InGaZnO4 (amorphous), Zn atom (bonded to 6 O; to 5 O without the defect; 3.98 Å from the defect) at interstitial H (charge -1; as H on metal; nearest metals Zn at 1.7 Å, Zn at 1.8 Å, In at 2.2 Å, Zn at 2.5 Å and In at 3.2 Å) by LAK on r2SCAN geometries (remark: such values missed their lab check; a learned potential made the glass; usually not the lowest form at this charge) -> ⁶⁷Zn C_Q 9.6 MHz